formula; space group; system; method; remark; ionization potential [eV]; experiment
wurtzite GaSb; P63mc; (10-10) surface, 11.2 Å film; LDA; -; 4.6; GaSb (F-43m): ionisation energy 4.76 eV
beta-trisilicon tetranitride; P63/m, #176; (0001) facet, 5.9 Å thick layer; PBE; -; 6.1; -
Al3As2Bi; I-4m2; (100) surface, 10.4 Å film; HSE06@PBE; -; 4.8; -
Y2Ni2BiSb; R3m, #160; (11-20) facet, 9.1 Å thick layer; r²SCAN; -; 3.6; -
SnO2; -; P substituting for O in a sheet, 7.14% P; PBEsol; doubtful; 7.0; -
FeGaCl6; R3, #146; freestanding sheet, layer count 1; rev-vdW-DF2; doubtful: the cells may be in different spin or electronic states, so their differences needn't come from the stated change; 7.4; -
In3PSb2; Imm2, #44; (010) facet, 20.1 Å thick layer; PBE; -; 4.5; -
diamond cubic Si; Fd-3m; (110) surface, 5.8 Å film, hydrogen-capped; HSE06; -; 5.3; -
GeAsSe; Pnna, #52; freestanding sheet, 3 ML; HSE06@PBE; -; 6.1; -
rutile germanium oxide; -; (110) facet, 9.4 Å thick layer; r²SCAN; -; 8.0; -
stishovite (silicon(IV) oxide); -; (100) facet, 14.7 Å thick layer; PBEsol; -; 8.5; SiO2 (amorphous): ionisation energy 9.4 eV
ZrSSe; P-3m1, #164; freestanding sheet, layer count 1; LDA; doubtful; 5.9; -